Computed values

1. Nb2 O10 Ta1 V1 (Cm): PET-OMAD-S+D3(BJ) (machine-learned potential) (remark: without LO-TO splitting) highest optical phonon frequency at Γ 956 cm-1
2. Br3 Rb1 Yb1 (Pm-3m): DFT (PBEsol) (remark: without LO-TO splitting) highest optical phonon frequency at Γ 170 cm-1